{"compound": "Sr2Rh5InB2", "space_group": "#127", "method": "r2SCAN", "real part of the dielectric function at 633 nm": 0.59, "ε″(633 nm)": 15}
{"compound": "Pd3Pt2In2", "space_group": "#12", "method": "r2SCAN", "real part of the dielectric function at 633 nm": -7.5, "ε″(633 nm)": 16}
{"compound": "LaMg11", "space_group": "#141", "method": "r2SCAN", "real part of the dielectric function at 633 nm": -22, "ε″(633 nm)": 19}
{"compound": "Ca3Ni2Zn2P4", "space_group": "#164", "method": "r2SCAN", "real part of the dielectric function at 633 nm": 6.0, "ε″(633 nm)": 4.0}
{"compound": "Sr3Pd", "space_group": "#63", "method": "r²SCAN+rVV10", "real part of the dielectric function at 633 nm": -7.1, "ε″(633 nm)": 7.3}
{"compound": "Y4InC2S", "space_group": "P-6m2", "method": "r2SCAN", "real part of the dielectric function at 633 nm": 3.9, "ε″(633 nm)": 9.0}
{"compound": "Ca2In3Si2", "space_group": "#12", "method": "r2SCAN", "real part of the dielectric function at 633 nm": -6.0, "ε″(633 nm)": 23}
{"compound": "La2CuZn4Ge3", "space_group": "P-4m2", "method": "r2SCAN", "real part of the dielectric function at 633 nm": 5.3, "ε″(633 nm)": 25}
{"compound": "Mg6PtAg5", "space_group": "#65", "method": "r2SCAN", "real part of the dielectric function at 633 nm": -14, "ε″(633 nm)": 13}
{"compound": "YZr2Ni", "space_group": "P4mm", "method": "r2SCAN", "real part of the dielectric function at 633 nm": -5.3, "ε″(633 nm)": 21}
{"compound": "L10 MnGa", "method": "r2SCAN", "real part of the dielectric function at 633 nm": 4.1, "ε″(633 nm)": 17}
{"compound": "Ce3Al", "space_group": "P21/m", "method": "r2SCAN", "real part of the dielectric function at 633 nm": -5.0, "ε″(633 nm)": 28}
{"compound": "PtIrTe4", "space_group": "#10", "method": "r²SCAN+rVV10", "real part of the dielectric function at 633 nm": 2.2, "ε″(633 nm)": 22}
{"compound": "TiAuZn", "space_group": "#189", "method": "r2SCAN", "real part of the dielectric function at 633 nm": -3.5, "ε″(633 nm)": 26}
{"compound": "NiPdTe4", "space_group": "#10", "method": "r²SCAN+rVV10", "real part of the dielectric function at 633 nm": -18, "ε″(633 nm)": 21}
{"compound": "PdGa4", "space_group": "#114", "method": "r2SCAN", "real part of the dielectric function at 633 nm": -21, "ε″(633 nm)": 31}